Relaxed structures from a DFT study of an O vacancy near the interface of monoclinic HfO2(001) on amorphous SiO2

They can include metastable forms and reference structures, such as a clean host or a free molecule. Learned potentials proposed many of the starting structures, and made any amorphous part.

A reaction's end (FHHf50O177Si39), relaxed in r2SCAN:
268
Lattice="11.4649 0 0 0.1224 11.5557 0 0 0 26.6217" pbc="T T T"
O 0.583 4.08 0.05
O 10.531 1.839 0.094
O 2.916 8.65 0.082
O 7.968 8.851 0.123
O 3.487 11.325 0.083
O 1.228 6.723 0.21
O 6.14 4.165 0.291
O 2.809 2.301 0.495
O 0.611 9.299 0.506
O 7.481 0.263 0.601
O 9.677 5.266 0.563
O 5.5 7.011 0.75
Hf 5.71 11.407 0.664
Hf 3.587 6.779 0.926
Hf 10.019 9.013 0.976
Hf 0.809 2.235 1.221
Hf 7.753 4.503 1.226
Hf 9.148 0.797 1.395
Hf 4.731 3.188 1.376
Hf 2.433 10.1 1.547
Hf 0.161 5.581 1.588
O 3.62 4.906 1.741
Hf 6.847 8 1.686
O 1.217 0.317 1.771
O 8.32 2.699 1.792
O 5.869 9.739 1.88
O 10.659 7.355 2.002
O 5.484 1.446 2.347
O 10.149 10.695 2.395
O 0.931 3.772 2.545
O 7.769 6.168 2.462
O 3.31 8.351 2.558
O 10.834 1.751 2.736
O 8.64 8.674 2.724
O 6.309 4.029 2.816
O 1.686 6.272 2.838
O 3.866 10.967 2.784
O 3.556 2.858 3.224
O 10.36 5.126 3.248
O 8.158 0.568 3.272
O 1.266 9.74 3.265
O 5.91 7.59 3.498
Hf 0.232 0.007 3.653
Hf 7.16 2.303 3.678
Hf 2.636 4.626 3.702
Hf 9.517 6.974 3.714
Hf 4.851 9.358 3.747
Hf 3.988 1.06 4.026
Hf 1.789 7.938 4.128
Hf 8.685 10.312 4.094
Hf 10.876 3.358 4.158
Hf 6.337 5.694 4.173
O 1.951 0.796 4.408
O 6.67 10.045 4.449
O 8.868 3.045 4.504
O 4.338 5.402 4.47
O 11.243 7.569 4.567
O 5.88 1.327 5.026
O 10.565 10.561 5.044
O 1.326 3.646 5.103
O 8.24 5.937 5.12
O 3.662 8.259 5.154
O 11.165 1.478 5.342
O 4.389 10.735 5.348
O 6.615 3.793 5.385
O 2.079 6.087 5.423
O 8.963 8.398 5.373
O 3.609 2.053 5.902
O 1.376 8.983 5.919
O 8.295 11.313 5.923
O 10.512 4.385 5.969
O 5.972 6.595 6.054
Hf 1.605 1.747 6.29
Hf 10.863 8.632 6.344
Hf 6.294 10.972 6.295
Hf 8.492 4.064 6.352
Hf 3.941 6.365 6.379
Hf 9.917 0.429 6.714
Hf 5.33 2.76 6.716
Hf 3.118 9.665 6.742
Hf 0.786 5.072 6.792
Hf 7.715 7.356 6.79
O 2.148 11.457 7.043
O 8.984 2.249 7.139
O 4.369 4.539 7.134
O 6.722 9.131 7.09
O 11.327 6.866 7.237
O 10.891 10.288 7.646
O 6.221 1.058 7.655
O 1.661 3.362 7.716
O 8.589 5.658 7.781
O 4.012 7.968 7.758
O 4.79 10.532 7.932
O 0.109 1.302 7.962
O 7.025 3.634 7.998
O 2.454 5.928 8.046
O 9.36 8.206 8.03
O 8.834 0.096 8.521
O 4.285 2.441 8.54
O 2.016 9.312 8.509
O 11.164 4.719 8.637
O 6.679 7.047 8.683
Hf 7.92 1.886 8.913
Hf 5.673 8.819 8.939
Hf 1.098 11.126 8.887
Hf 3.323 4.217 8.979
Hf 10.241 6.529 9.072
Hf 4.708 0.61 9.285
Hf 0.166 2.904 9.387
Hf 7.107 5.218 9.441
Hf 9.388 9.845 9.358
Hf 2.499 7.566 9.452
O 2.71 0.27 9.675
O 7.395 9.559 9.716
O 5.097 4.902 9.845
O 9.643 2.448 9.89
O 0.535 7.115 9.926
O 11.265 10.148 10.209
O 6.592 0.856 10.256
O 2.028 3.187 10.316
O 8.974 5.412 10.439
O 4.431 7.747 10.375
O 7.34 3.309 10.547
O 5.138 10.245 10.511
O 0.468 1.009 10.567
O 2.83 5.61 10.644
O 9.699 7.948 10.71
O 4.317 1.629 11.076
O 2.112 8.856 11.11
O 8.964 10.98 11.136
O 11.257 3.873 11.286
Hf 2.32 1.232 11.545
O 6.711 6.122 11.484
Hf 9.218 3.632 11.623
Hf 4.708 5.928 11.62
Hf 7.061 10.474 11.603
Hf 0.117 8.271 11.714
Hf 10.622 0.002 11.842
Hf 6.126 2.211 11.801
Hf 3.856 9.485 11.895
Hf 1.547 4.609 12.056
Hf 8.416 7.023 12.319
O 7.536 8.764 12.345
O 3.009 11.155 12.356
O 5.005 3.872 12.483
O 1.467 6.892 12.574
O 10.981 9.847 12.71
O 9.616 1.666 12.834
O 7.192 0.683 12.896
O 2.535 2.912 12.877
O 4.03 7.713 12.967
O 7.588 3.091 13.068
O 9.383 4.909 13.139
O 5.452 10.528 13.083
O 0.655 0.655 13.187
O 10.469 7.077 13.164
O 3.296 5.4 13.271
O 4.751 1.622 13.617
Si 3.998 3.146 13.567
Si 2.738 6.899 13.572
Si 8.219 1.724 13.679
O 0.493 4.816 13.703
Si 10.595 5.612 13.978
Si 4.997 0.066 14.236
O 7.981 6.863 14.261
O 1.581 9.817 14.258
Si 0.787 11.265 14.49
O 2.366 7.427 15.048
O 3.883 11.017 15.044
O 3.947 3.594 15.076
O 10.759 10.94 15.099
O 8.139 1.705 15.306
O 6.069 0.284 15.412
Si 1.618 8.783 15.521
O 10.427 5.496 15.596
O 8.956 8.95 15.567
O 1.487 0.407 15.729
Si 8.056 7.583 15.678
O 11.539 8.542 15.904
Si 10.338 9.645 16.005
O 6.559 7.929 16.163
Si 6.828 1.407 16.277
Si 2.883 11.12 16.294
O 5.957 2.775 16.537
Si 4.557 3.633 16.563
O 2.397 9.61 16.688
O 4.611 5.209 16.936
O 8.625 6.662 16.918
Si 9.998 5.842 17.124
O 3.474 0.305 17.529
O 3.446 2.96 17.514
O 4.364 7.803 17.49
O 10.225 10.156 17.518
O 2.183 6.259 17.611
Si 5.923 8.245 17.602
O 7.151 0.718 17.707
Si 3.791 6.313 17.825
O 11.094 6.81 17.823
O 6.303 9.781 17.894
O 9.898 4.606 18.227
Si 3.101 1.645 18.368
O 1.532 1.567 18.696
Si 0.962 6.468 18.655
Si 7.001 10.995 18.702
O 6.49 7.353 18.837
Si 10.045 10.501 19.07
F 5.959 4.782 19.216
H 3.97 6.045 19.248
O 10.726 0.303 19.403
O 8.446 10.617 19.354
O 0.668 5.123 19.513
Si 10.728 4.314 19.636
O 1.314 7.682 19.646
O 4.036 1.714 19.67
Si 0.381 1.382 19.818
O 11.043 2.765 19.894
Si 6.368 6.162 19.885
O 5.921 11.292 19.866
O 10.733 9.347 19.98
O 7.815 5.865 20.469
Si 0.729 8.891 20.52
O 1.829 10.095 20.463
Si 4.851 0.753 20.677
O 9.98 4.753 21.017
O 5.363 6.523 21.116
O 1.149 0.956 21.205
O 5.929 1.64 21.492
O 3.68 0.003 21.553
Si 2.203 11.219 21.588
Si 8.538 5.059 21.655
O 5.16 4.052 21.963
O 7.741 3.67 22.067
O 0.578 8.447 22.074
Si 6.291 2.959 22.336
Si 5.039 5.604 22.407
O 8.57 6.119 22.899
O 1.745 10.588 23.033
O 3.599 5.835 23.052
Si 0.776 9.312 23.423
O 6.105 5.84 23.606
O 6.124 2.458 23.882
Si 7.468 6.561 24.022
O 10.809 9.798 23.968
O 10.158 0.697 24.326
O 7.168 8.122 24.284
O 11.316 2.972 24.405
O 1.739 4.737 24.354
Si 3.269 5.196 24.517
O 8.311 10.393 24.492
O 3.566 1.436 24.569
O 1.365 8.375 24.599
O 10.702 5.46 24.784
Si 9.836 10.761 24.804
Si 4.854 2.433 24.871
O 4.189 3.898 24.866
Si 0.376 4.359 25.064
Si 11.137 1.601 25.197
Si 7.308 9.397 25.299
O 8.101 5.973 25.416
O 1.165 1.041 25.658
O 3.526 6.236 25.671
O 5.971 10.183 25.703
Si 9.683 6.173 25.811
Si 2.798 1.092 25.961
O 10.133 7.687 26.016
Si 1.417 8.208 26.197
O 5.246 1.834 26.348
O 10.001 10.764 26.421

A reaction's end (FHHf50O177Si39), relaxed in HSE06:
268
Lattice="11.4649 0 0 0.1224 11.5557 0 0 0 26.6217" pbc="T T T"
O 10.476 1.811 0.12
O 0.465 4.076 0.072
O 2.86 8.641 0.095
O 7.903 8.812 0.081
O 3.43 11.329 0.093
O 1.155 6.734 0.207
O 6.168 4.155 0.323
O 2.763 2.304 0.518
O 9.561 5.323 0.462
O 0.57 9.303 0.516
O 7.441 0.242 0.634
Hf 5.671 11.403 0.687
O 5.43 7.014 0.757
Hf 3.523 6.781 0.954
Hf 9.975 9.008 0.961
Hf 0.765 2.23 1.23
Hf 7.762 4.478 1.272
Hf 9.108 0.778 1.418
Hf 4.726 3.196 1.4
Hf 0.102 5.589 1.579
Hf 2.392 10.099 1.554
Hf 6.802 7.984 1.672
O 1.181 0.313 1.782
O 8.304 2.672 1.831
O 3.609 4.901 1.762
O 5.839 9.723 1.886
O 10.6 7.344 1.992
O 5.461 1.448 2.371
O 10.116 10.682 2.4
O 0.895 3.776 2.549
O 7.726 6.165 2.473
O 3.272 8.353 2.57
O 10.813 1.741 2.748
O 8.598 8.665 2.711
O 6.291 4.01 2.84
O 1.657 6.267 2.81
O 3.848 10.962 2.781
O 3.536 2.853 3.231
O 10.293 5.104 3.205
O 8.135 0.551 3.295
O 1.241 9.737 3.273
O 5.874 7.578 3.491
Hf 7.14 2.286 3.7
Hf 2.61 4.617 3.693
Hf 9.478 6.968 3.707
Hf 4.829 9.347 3.747
Hf 0.331 11.554 3.659
Hf 3.964 1.052 4.034
Hf 1.761 7.929 4.131
Hf 8.659 10.293 4.103
Hf 10.852 3.351 4.16
Hf 6.307 5.688 4.181
O 1.931 0.787 4.415
O 8.852 3.036 4.514
O 4.313 5.388 4.482
O 6.648 10.028 4.46
O 11.216 7.559 4.556
O 5.856 1.314 5.042
O 10.541 10.553 5.049
O 1.303 3.637 5.105
O 8.212 5.931 5.119
O 3.638 8.25 5.16
O 11.152 1.468 5.342
O 4.375 10.722 5.348
O 6.604 3.776 5.394
O 2.061 6.077 5.406
O 8.948 8.385 5.368
O 3.595 2.046 5.907
O 1.36 8.97 5.917
O 8.28 11.295 5.929
O 10.497 4.39 5.951
O 5.953 6.595 6.051
Hf 1.594 1.739 6.289
Hf 8.482 4.055 6.349
Hf 10.851 8.623 6.34
Hf 6.28 10.964 6.297
Hf 3.925 6.36 6.373
Hf 9.904 0.417 6.717
Hf 5.318 2.751 6.724
Hf 3.106 9.656 6.746
Hf 0.774 5.065 6.789
Hf 7.699 7.349 6.793
O 2.143 11.449 7.047
O 8.974 2.236 7.134
O 4.37 4.535 7.142
O 6.718 9.126 7.104
O 11.314 6.855 7.226
O 10.883 10.277 7.646
O 6.212 1.051 7.661
O 1.659 3.354 7.72
O 8.576 5.657 7.767
O 4.005 7.96 7.767
O 4.789 10.522 7.932
O 0.11 1.289 7.955
O 7.029 3.626 7.996
O 2.453 5.92 8.028
O 9.359 8.194 8.03
O 8.832 0.083 8.522
O 2.015 9.306 8.504
O 4.291 2.436 8.551
O 11.165 4.708 8.616
O 6.675 7.038 8.68
Hf 7.919 1.874 8.906
Hf 5.678 8.811 8.941
Hf 1.103 11.119 8.884
Hf 3.334 4.214 8.971
Hf 10.241 6.514 9.064
Hf 4.71 0.597 9.296
Hf 0.172 2.894 9.382
Hf 7.118 5.208 9.435
Hf 2.503 7.558 9.45
Hf 9.388 9.833 9.362
O 2.716 0.263 9.682
O 7.401 9.538 9.734
O 9.649 2.442 9.867
O 5.113 4.9 9.858
O 0.537 7.115 9.907
O 11.268 10.14 10.203
O 6.597 0.85 10.255
O 2.043 3.18 10.32
O 8.98 5.375 10.387
O 4.44 7.742 10.389
O 7.351 3.296 10.534
O 5.149 10.234 10.51
O 0.482 1 10.562
O 2.85 5.607 10.614
O 9.703 7.919 10.73
O 4.335 1.609 11.092
O 2.125 8.845 11.095
O 8.985 10.952 11.141
O 11.271 3.871 11.249
O 6.739 6.133 11.524
Hf 2.338 1.223 11.554
Hf 9.234 3.631 11.585
Hf 4.734 5.934 11.613
Hf 7.074 10.466 11.605
Hf 0.132 8.258 11.698
Hf 6.143 2.209 11.802
Hf 10.772 11.536 11.84
Hf 3.862 9.478 11.898
Hf 1.586 4.59 12.019
Hf 8.434 7.049 12.405
O 7.534 8.769 12.394
O 3.022 11.142 12.36
O 5.037 3.871 12.479
O 1.483 6.87 12.537
O 11.033 9.838 12.71
O 9.654 1.655 12.788
O 7.221 0.684 12.866
O 2.583 2.908 12.889
O 7.638 3.078 13.042
O 4.012 7.727 13.003
O 9.372 4.955 13.079
O 5.453 10.535 13.07
O 0.708 0.654 13.171
O 3.308 5.401 13.24
O 10.52 7.075 13.158
Si 8.268 1.708 13.64
Si 4.041 3.162 13.579
O 0.501 4.777 13.629
Si 2.723 6.886 13.568
O 4.798 1.636 13.657
Si 10.621 5.587 13.914
Si 5.05 0.062 14.242
O 1.607 9.802 14.275
O 8.167 6.949 14.397
Si 0.846 11.27 14.477
O 2.276 7.371 15.044
O 4.047 3.704 15.064
O 10.805 11.022 15.067
O 3.952 11.068 15.105
O 6.202 0.184 15.347
O 8.227 1.667 15.258
O 10.475 5.385 15.513
Si 1.612 8.767 15.537
O 8.974 9.153 15.602
O 1.533 0.364 15.742
Si 8.332 7.665 15.814
O 11.537 8.649 15.994
Si 10.374 9.799 16.046
Si 6.933 1.317 16.222
Si 2.915 11.071 16.323
O 5.983 2.615 16.438
Si 4.64 3.509 16.547
O 6.878 7.759 16.488
O 2.491 9.534 16.666
Si 10.42 5.854 17.049
O 9.241 6.959 16.993
O 4.914 4.972 17.156
O 3.451 2.822 17.384
O 0.409 6.427 17.515
O 10.279 10.37 17.535
O 3.374 0.211 17.644
O 4.621 7.631 17.634
O 7.275 0.673 17.651
Si 6.12 8.273 17.796
O 6.318 9.859 17.86
O 10.108 4.697 18.174
Si 4.381 6.103 18.198
Si 3.039 1.623 18.366
O 2.813 5.881 18.507
O 1.472 1.67 18.722
Si 7.04 11.039 18.701
F 7.508 3.109 18.909
Si 1.301 6.322 18.862
Si 10.056 10.591 19.105
H 7.339 3.977 19.219
O 6.664 7.685 19.228
O 8.457 10.634 19.391
O 10.693 0.39 19.528
O 1.339 7.738 19.613
O 3.976 1.748 19.664
Si 10.692 4.393 19.677
O 0.607 5.229 19.827
O 5.935 11.385 19.825
Si 0.36 1.474 19.888
Si 5.942 6.386 19.897
O 10.746 9.38 19.934
O 11.03 2.863 20.023
O 7.146 5.314 20.209
Si 0.73 8.922 20.496
O 1.803 10.143 20.453
Si 4.814 0.782 20.649
O 9.641 4.881 20.809
O 1.174 1.014 21.234
O 5.221 6.702 21.326
O 5.827 1.682 21.509
Si 8.188 5.026 21.452
O 3.793 11.55 21.522
Si 2.19 11.245 21.587
O 5.12 4.125 21.987
O 0.567 8.471 22.048
O 7.669 3.636 22.144
Si 6.198 2.974 22.37
Si 4.924 5.648 22.512
O 8.15 6.285 22.487
O 1.722 10.602 23.023
O 3.459 5.776 23.116
Si 0.749 9.33 23.404
O 5.946 5.879 23.74
O 6.043 2.449 23.901
Si 7.339 6.656 23.863
O 10.772 9.807 23.933
O 7.046 8.2 24.202
O 10.115 0.683 24.335
O 11.162 2.982 24.438
O 1.709 4.568 24.418
O 8.269 10.394 24.484
O 3.516 1.44 24.6
Si 3.195 5.138 24.587
O 1.326 8.409 24.598
O 10.739 5.522 24.742
Si 9.795 10.745 24.792
Si 4.803 2.421 24.913
O 4.17 3.893 24.957
Si 0.298 4.338 25.08
O 8.168 6.05 25.11
Si 11.063 1.6 25.218
Si 7.243 9.412 25.276
O 1.111 1.09 25.676
O 3.413 6.207 25.715
Si 9.657 6.229 25.708
O 5.927 10.213 25.71
Si 2.745 1.102 25.987
O 10.119 7.728 25.986
Si 1.363 8.214 26.194
O 5.204 1.826 26.384
O 9.953 10.742 26.41

A reaction's end (FHHf50O177Si39), relaxed in HSE06:
268
Lattice="11.4649 0 0 0.1224 11.5557 0 0 0 26.6217" pbc="T T T"
O 10.533 1.837 0.102
O 0.575 4.083 0.056
O 2.909 8.653 0.086
O 7.969 8.852 0.119
O 3.488 11.332 0.092
O 1.233 6.73 0.223
O 6.144 4.156 0.305
O 2.81 2.306 0.503
O 0.61 9.299 0.51
O 7.482 0.273 0.603
O 9.665 5.266 0.562
Hf 5.719 11.41 0.656
O 5.492 7.021 0.753
Hf 3.583 6.785 0.925
Hf 10.019 9.014 0.976
Hf 0.811 2.237 1.226
Hf 7.75 4.5 1.241
Hf 9.145 0.803 1.405
Hf 4.727 3.192 1.386
Hf 0.152 5.587 1.594
Hf 2.428 10.104 1.554
Hf 6.841 8.008 1.685
O 1.218 0.321 1.781
O 8.319 2.699 1.807
O 3.623 4.915 1.755
O 5.863 9.745 1.881
O 10.652 7.356 2.01
O 5.477 1.452 2.352
O 10.141 10.699 2.399
O 0.922 3.778 2.548
O 7.759 6.174 2.465
O 3.299 8.355 2.561
O 10.838 1.751 2.738
O 8.637 8.675 2.721
O 6.313 4.029 2.824
O 1.677 6.271 2.844
O 3.858 10.964 2.796
O 3.55 2.86 3.224
O 10.352 5.128 3.247
O 8.155 0.568 3.275
O 1.261 9.743 3.266
O 5.903 7.593 3.491
Hf 0.228 0.006 3.655
Hf 7.157 2.301 3.682
Hf 2.632 4.627 3.701
Hf 9.511 6.974 3.714
Hf 4.846 9.357 3.747
Hf 3.979 1.062 4.031
Hf 1.779 7.939 4.131
Hf 8.678 10.312 4.098
Hf 10.869 3.36 4.162
Hf 6.328 5.698 4.177
O 1.945 0.8 4.415
O 8.864 3.046 4.511
O 4.332 5.403 4.478
O 6.665 10.045 4.454
O 11.236 7.573 4.572
O 5.87 1.332 5.03
O 10.555 10.567 5.047
O 1.315 3.651 5.106
O 8.229 5.943 5.122
O 3.651 8.265 5.155
O 11.164 1.479 5.343
O 6.614 3.793 5.386
O 2.078 6.088 5.423
O 8.963 8.398 5.372
O 4.39 10.733 5.35
O 3.604 2.057 5.9
O 1.371 8.985 5.918
O 8.29 11.316 5.92
O 10.506 4.389 5.964
O 5.966 6.603 6.049
Hf 1.603 1.752 6.289
Hf 10.86 8.637 6.343
Hf 6.291 10.977 6.293
Hf 8.489 4.068 6.35
Hf 3.938 6.37 6.377
Hf 9.91 0.435 6.716
Hf 5.324 2.768 6.717
Hf 3.111 9.671 6.743
Hf 0.779 5.078 6.793
Hf 7.707 7.363 6.792
O 2.141 11.461 7.045
O 8.978 2.252 7.142
O 4.365 4.544 7.138
O 6.717 9.137 7.095
O 11.32 6.87 7.239
O 10.881 10.294 7.647
O 6.211 1.064 7.657
O 1.651 3.368 7.718
O 8.577 5.665 7.779
O 4.001 7.974 7.758
O 4.789 10.534 7.93
O 0.107 1.303 7.96
O 7.024 3.635 7.995
O 2.452 5.929 8.042
O 9.357 8.208 8.029
O 8.828 0.099 8.518
O 4.28 2.445 8.535
O 2.012 9.319 8.508
O 11.158 4.721 8.628
O 6.671 7.051 8.675
Hf 7.913 1.886 8.909
Hf 5.668 8.822 8.935
Hf 1.091 11.129 8.883
Hf 3.318 4.218 8.974
Hf 10.235 6.528 9.067
Hf 4.7 0.613 9.283
Hf 0.156 2.907 9.386
Hf 7.099 5.222 9.439
Hf 2.487 7.568 9.45
Hf 9.378 9.848 9.36
O 2.703 0.283 9.668
O 7.387 9.564 9.72
O 5.09 4.907 9.845
O 9.636 2.451 9.887
O 0.526 7.117 9.927
O 11.254 10.16 10.206
O 6.58 0.865 10.256
O 2.016 3.198 10.315
O 8.962 5.412 10.428
O 4.419 7.757 10.372
O 7.338 3.311 10.54
O 5.133 10.246 10.51
O 0.466 1.014 10.569
O 2.828 5.614 10.638
O 9.698 7.944 10.71
O 4.31 1.639 11.065
O 2.104 8.846 11.108
O 8.959 10.977 11.136
O 11.247 3.879 11.273
Hf 2.322 1.24 11.535
O 6.704 6.131 11.474
Hf 9.212 3.633 11.612
Hf 4.701 5.936 11.611
Hf 7.055 10.476 11.602
Hf 0.11 8.267 11.713
Hf 10.621 0 11.841
Hf 6.116 2.221 11.798
Hf 3.845 9.488 11.89
Hf 1.537 4.614 12.05
Hf 8.405 7.029 12.327
O 7.522 8.767 12.345
O 2.99 11.153 12.335
O 5.002 3.885 12.477
O 1.457 6.881 12.572
O 10.987 9.847 12.704
O 9.603 1.663 12.826
O 7.178 0.69 12.891
O 2.533 2.92 12.872
O 4.013 7.707 12.958
O 7.587 3.091 13.055
O 9.363 4.924 13.12
O 5.435 10.54 13.079
O 0.635 0.646 13.198
O 10.46 7.076 13.167
O 3.286 5.395 13.264
O 4.751 1.642 13.599
Si 3.992 3.167 13.56
Si 2.728 6.892 13.566
Si 8.21 1.725 13.671
O 0.471 4.81 13.687
Si 10.578 5.605 13.967
Si 4.989 0.089 14.222
O 7.968 6.866 14.266
O 1.573 9.813 14.262
Si 0.762 11.248 14.493
O 2.358 7.423 15.039
O 3.858 11.082 15.027
O 3.957 3.6 15.072
O 10.738 10.914 15.101
O 8.129 1.708 15.295
O 6.059 0.296 15.4
Si 1.628 8.784 15.523
O 10.411 5.466 15.582
O 8.972 8.913 15.594
O 1.446 0.384 15.744
Si 8.057 7.559 15.693
O 0.096 8.551 15.94
Si 10.341 9.63 16.025
O 6.571 7.924 16.189
Si 6.824 1.408 16.27
Si 2.867 11.129 16.284
O 5.956 2.774 16.537
Si 4.557 3.628 16.562
O 2.435 9.604 16.668
O 4.604 5.198 16.947
O 8.619 6.617 16.916
Si 9.993 5.801 17.114
O 3.442 0.303 17.531
O 3.446 2.946 17.502
O 4.373 7.787 17.503
O 10.215 10.151 17.531
O 2.191 6.248 17.639
Si 5.926 8.242 17.62
O 7.146 0.71 17.693
Si 3.797 6.302 17.842
O 11.096 6.765 17.802
O 6.298 9.779 17.91
O 9.897 4.571 18.219
Si 3.086 1.646 18.366
O 1.52 1.589 18.7
Si 0.951 6.445 18.66
Si 6.999 11 18.701
O 6.493 7.36 18.858
Si 10.038 10.503 19.078
F 5.965 4.79 19.22
H 3.983 6.038 19.265
O 10.725 0.3 19.399
O 8.441 10.631 19.359
O 0.654 5.103 19.517
Si 10.716 4.295 19.636
O 4.018 1.707 19.669
O 1.271 7.663 19.654
Si 0.377 1.376 19.822
O 11.031 2.751 19.916
Si 6.358 6.167 19.897
O 5.923 11.309 19.863
O 10.718 9.352 19.996
O 7.795 5.868 20.495
Si 0.709 8.877 20.53
O 1.821 10.066 20.467
Si 4.839 0.753 20.674
O 9.959 4.741 21.005
O 5.34 6.524 21.116
O 1.149 0.931 21.196
O 5.902 1.646 21.497
O 3.797 11.54 21.539
Si 2.2 11.196 21.581
Si 8.528 5.048 21.661
O 5.163 4.061 21.976
O 7.734 3.66 22.073
O 0.561 8.438 22.082
Si 6.282 2.957 22.341
Si 5.034 5.612 22.413
O 8.574 6.106 22.903
O 1.746 10.571 23.026
O 3.595 5.833 23.06
Si 0.771 9.306 23.425
O 6.105 5.867 23.599
O 6.114 2.452 23.884
Si 7.475 6.571 24.015
O 10.811 9.805 23.971
O 10.168 0.698 24.336
O 7.184 8.133 24.274
O 11.31 2.974 24.416
O 1.737 4.728 24.361
Si 3.265 5.192 24.521
O 8.316 10.4 24.49
O 3.56 1.44 24.577
O 1.359 8.379 24.606
O 10.703 5.46 24.792
Si 9.839 10.765 24.806
Si 4.847 2.434 24.875
O 4.188 3.899 24.867
Si 0.373 4.359 25.072
Si 11.139 1.606 25.208
Si 7.316 9.402 25.295
O 8.103 5.985 25.408
O 1.168 1.06 25.676
O 3.516 6.228 25.677
O 5.981 10.185 25.7
Si 9.679 6.172 25.813
Si 2.804 1.1 25.974
O 10.136 7.68 26.03
Si 1.413 8.21 26.203
O 5.233 1.835 26.351
O 9.999 10.762 26.422
